crystal	space group	case	functional	average volume per atom [Å³ per atom]
SnNiLaH2	P6_3/mmc, #194	-3% uniaxial strain parallel to [0001]	DFT-r2SCAN	14.6
VTiHfN3	I4mm, #107	(001) plane strained biaxially by +2.4%	PET-OMat-S (machine-learned potential)	10.6